- Sr2Ru3RhSi4 (P-4m2): r2SCAN meta-GGA magnetic moment per atom 0.00 μB/atom
- tetragonal Cu2 In2 Li3 Zn1 (I-4m2): r2SCAN meta-GGA magnetic moment per atom 0.00 μB/atom
- RbAu3S2 (P-3m1): HSE06 hybrid DFT magnetic moment per atom 0.00 μB/atom
- hexagonal Li1 O3 Pu1 (P63/mmc): r2SCAN meta-GGA magnetic moment per atom 0.00 μB/atom
- FrRaCrF5 (I4/mmm): r2SCAN+U+rVV10 magnetic moment per atom 0.00 μB/atom
- trigonal Eu1 Hg2 Na2 (P-3m1): DFT (PBE) magnetic moment per atom 0.00 μB/atom
- trigonal F6 Hg3 Se2 Ta1 (P-3m1): r2SCAN+rVV10 magnetic moment per atom 0.00 μB/atom
- hexagonal Al3 Co1 Pd2 Sc3 (P-62m): r2SCAN meta-GGA magnetic moment per atom 0.13 μB/atom
- trigonal Br2 Ga2 Mg1 Te2 (P3m1): r2SCAN+rVV10 magnetic moment per atom 0.00 μB/atom
- triclinic I6 Pt1 Te2 (P-1): r2SCAN+rVV10 magnetic moment per atom 0.00 μB/atom
- monoclinic B5 Gd2 Pt12 (Cm): r2SCAN meta-GGA (remark: the magnetic order is undecided) magnetic moment per atom 0.00 μB/atom
- MnF2 (P-3m1): r2SCAN+U magnetic moment per atom 0.83 μB/atom